amorphous oxide with a metal composition of In:Ga:Zn = 2:2:1, O atom (bonded to 1 In and 2 Ga at 1.84 to 2.15 Å), defect-free, quenched sample 1 | r2SCAN (remark: such values missed their lab check; a learned potential made the glass) | ¹⁷O C_Q: 6.52 MHz | asymmetry parameter of the nuclear quadrupole interaction: 0.35
NH₂ on trimethylsilylated α-cristobalite SiO₂(101) (2.4 OSiMe3 and 2.4 OH per nm²), coverage 0.61 per nm², intact | r2SCAN+rVV10 (remark: one of several forms of this termination; at best metastable, as a reacted form is lower in r2SCAN+rVV10) | Q_Bader(adsorbate), net: 0.04 e | adsorbate-induced shift of the vacuum level: -0.19 eV | absolute Hirshfeld spin moment of the adsorbate: 0.94 μB